With hybrid DFT (HSE06), we obtain for Sb substituting for Ti in SrTiO3 (Imma) (1 in 6) a calculated max. energy gap near E_F of 3.689 eV and a calculated E_gap (HOMO-LUMO) of 0.000 eV. As measured, undoped SrTiO3 (Pm-3m) has a band gap of 3.2 eV (298 K).

Calculations on the neutral O vacancy (V_O) (next to 2 Al, 1 Cu and 1 In) in Cu2InAlO4 (Pmma, #51) (supercell size: 32 atoms) with hybrid DFT (HSE06) yield a calculated max. energy gap near E_F of 2.543 eV and a calculated E_gap (HOMO-LUMO) of 2.543 eV.

Calculations on RbCl3 (R-3m) with hybrid DFT (HSE06) yield a calculated max. energy gap near E_F of 4.024 eV and a calculated E_gap (HOMO-LUMO) of 4.024 eV.

With mBEEF, we obtain for Rh replacing Fe (Rh_Fe) in LiLa2FeO6 (R-3, #148) (1 in every 4 substituted) (remark: not the ground state) a calculated max. energy gap near E_F of 0.270 eV and a calculated E_gap (HOMO-LUMO) of 0.199 eV.